First-principles data

Formula	Symmetry	Theory	Result
monoclinic TlBeInF4	P21/m, no. 11	r2SCAN shifted to the HSE06 gap	n(589 nm) at 36° from the a axis 1.90; refractive index at 589 nm at 25° to the c axis 2.06; refractive index along the b axis at 589 nm 2.57
Ba7H12At2	P-6	r2SCAN shifted to the HSE06 gap with spin–orbit coupling	ordinary index no at 589 nm (E ⊥ c) 2.15; real part of the refractive index for E ∥ c at 589 nm 2.13
orthorhombic TlNbOCl4	Pbca, no. 61	r2SCAN+rVV10 shifted to the HSE06 gap	refractive index n along [100] at λ = 589 nm 2.07; refractive index along the b axis at 589 nm 2.33; real part of the refractive index for E ∥ c at 589 nm 2.23
monoclinic C14H14Cl2N2O4Zn	C2/c, no. 15	r2SCAN+rVV10 shifted to the HSE06 gap	refractive index at 589 nm at 20° to the c axis 1.74; refractive index along the b axis at 589 nm 1.74; n(589 nm) at 12° from the a axis 1.89
triclinic C15H9BrClN2O3Re	P-1, no. 2	r2SCAN+rVV10 shifted to the HSE06 gap	refractive index at 589 nm at 17° to the c axis 1.86; RI (λ = 589 nm, close to the ac-plane normal) 2.07; n(589 nm) at 25° from the a axis 2.43
orthorhombic Ca2MnGaS5	Cmc21, no. 36	r2SCAN shifted to the HSE06 gap	refractive index n along [100] at λ = 589 nm 1.89; refractive index along the b axis at 589 nm 2.50; real part of the refractive index for E ∥ c at 589 nm 2.27
hexagonal CsLaTe2	P63/mmc, no. 194	r2SCAN+rVV10 shifted to the HSE06 gap	ordinary index no at 589 nm (E ⊥ c) 2.72; real part of the refractive index for E ∥ c at 589 nm 2.55
tetragonal Ti3Pt4Bi4	I-42m, no. 121	r2SCAN shifted to the HSE06 gap	ordinary index no at 589 nm (E ⊥ c) 5.33; real part of the refractive index for E ∥ c at 589 nm 5.26
CuSnAsS4	Imma	r2SCAN shifted to the HSE06 gap	refractive index n along [100] at λ = 589 nm 4.19; refractive index along the b axis at 589 nm 3.97; real part of the refractive index for E ∥ c at 589 nm 4.03
monoclinic HgSnBrCl	Pm, no. 6	r2SCAN+rVV10 shifted to the HSE06 gap	refractive index at 589 nm at 30° to the c axis 2.72; n(589 nm) at 54° from the a axis 3.01; refractive index along the b axis at 589 nm 3.71
trigonal InAlWO6	P-31c, no. 163	r2SCAN shifted to the HSE06 gap	ordinary index no at 589 nm (E ⊥ c) 2.22; real part of the refractive index for E ∥ c at 589 nm 2.15
trigonal RbCeNiF6	P-31c, no. 163	r2SCAN+U shifted to the HSE06 gap	ordinary index no at 589 nm (E ⊥ c) 1.44; real part of the refractive index for E ∥ c at 589 nm 1.41
monoclinic Pd2AuF6	C2/m, no. 12	r2SCAN+rVV10 shifted to the HSE06 gap	refractive index at 589 nm at 40° to the c axis 2.22; refractive index along the b axis at 589 nm 2.99; n(589 nm) at 48° from the a axis 3.29
Sr3MgPtO6	R-3c	r2SCAN shifted to the HSE06 gap	ordinary index no at 589 nm (E ⊥ c) 2.02; real part of the refractive index for E ∥ c at 589 nm 2.10
orthorhombic CsPbPO4	Pnma, no. 62	r2SCAN shifted to the HSE06 gap	refractive index n along [100] at λ = 589 nm 1.84; refractive index along the b axis at 589 nm 1.83; real part of the refractive index for E ∥ c at 589 nm 1.82
hexagonal RbBaSb	P63/mmc, no. 194	r2SCAN+rVV10 shifted to the HSE06 gap	ordinary index no at 589 nm (E ⊥ c) 3.40; real part of the refractive index for E ∥ c at 589 nm 3.36
LiMgBeH5	C2/c	r2SCAN shifted to the HSE06 gap	n(589 nm) at 25° from the a axis 1.79; refractive index along the b axis at 589 nm 1.79; refractive index at 589 nm at 50° to the c axis 1.81
orthorhombic Zn2IBr3	Pmm2, no. 25	r2SCAN+rVV10 shifted to the HSE06 gap	refractive index n along [100] at λ = 589 nm 1.99; refractive index along the b axis at 589 nm 2.04; real part of the refractive index for E ∥ c at 589 nm 2.02
monoclinic NaY(PO4)F	C2/m, no. 12	r2SCAN shifted to the HSE06 gap	n(589 nm) at 46° from the a axis 1.64; refractive index along the b axis at 589 nm 1.65; refractive index at 589 nm at 30° to the c axis 1.67
Ca3TeO6	R-3	r2SCAN shifted to the HSE06 gap	ordinary index no at 589 nm (E ⊥ c) 1.79; real part of the refractive index for E ∥ c at 589 nm 1.78
monoclinic MnSn2F6	C2/c, no. 15	r2SCAN+U+rVV10 shifted to the HSE06 gap	refractive index along the b axis at 589 nm 1.71; refractive index at 589 nm at 4° to the c axis 1.71; principal refractive index at 589 nm (axis close to the bc-plane normal) 1.73
NaLiReCl6	P-31c	r2SCAN shifted to the HSE06 gap	ordinary index no at 589 nm (E ⊥ c) 1.92; real part of the refractive index for E ∥ c at 589 nm 1.90
CsTiF5	Immm	r2SCAN shifted to the HSE06 gap	refractive index n along [100] at λ = 589 nm 1.42; refractive index along the b axis at 589 nm 1.48; real part of the refractive index for E ∥ c at 589 nm 1.49
monoclinic Li2Ga2Te3Se	C2, no. 5	r2SCAN+rVV10 shifted to the HSE06 gap	refractive index along the b axis at 589 nm 2.77; refractive index at 589 nm at 14° to the c axis 2.80; n(589 nm) at 13° from the a axis 2.85
monoclinic CsAgCaBr4	P21/m, no. 11	r2SCAN+rVV10 shifted to the HSE06 gap	refractive index along the b axis at 589 nm 1.82; refractive index at 589 nm at 37° to the c axis 1.85; n(589 nm) at 43° from the a axis 1.87
monoclinic K2MgPuS4	P2/m, no. 10	r2SCAN shifted to the HSE06 gap	refractive index at 589 nm at 34° to the c axis 2.20; refractive index along the b axis at 589 nm 2.65; n(589 nm) at 16° from the a axis 2.68
trigonal NaHgGaF6	P-31c, no. 163	r2SCAN shifted to the HSE06 gap	ordinary index no at 589 nm (E ⊥ c) 1.54; real part of the refractive index for E ∥ c at 589 nm 1.49
monoclinic NaTaVO5	C2/c, no. 15	r2SCAN+U shifted to the HSE06 gap	n(589 nm) at 29° from the a axis 2.12; refractive index at 589 nm at 52° to the c axis 2.16; refractive index along the b axis at 589 nm 2.26
BaCl2F8	I-4	r2SCAN shifted to the HSE06 gap	ordinary index no at 589 nm (E ⊥ c) 1.80; real part of the refractive index for E ∥ c at 589 nm 1.57
orthorhombic CaAcSnN3	Pmmn, no. 59	r2SCAN shifted to the HSE06 gap	refractive index n along [100] at λ = 589 nm 3.10; refractive index along the b axis at 589 nm 2.57; real part of the refractive index for E ∥ c at 589 nm 2.69
tetragonal Na2NbO3F	P4/nmm, no. 129	r2SCAN shifted to the HSE06 gap	ordinary index no at 589 nm (E ⊥ c) 1.92; real part of the refractive index for E ∥ c at 589 nm 1.81
monoclinic CsKTl2I4	P2/m, no. 10	r2SCAN shifted to the HSE06 gap with spin–orbit coupling	refractive index n at 589 nm for polarisation normal to (100) 2.10; refractive index along the b axis at 589 nm 2.13; real part of the refractive index for E ∥ c at 589 nm 2.14